r²SCAN run on Li2FeO2 (Immm) finished: energy of formation = -1.77 eV per atom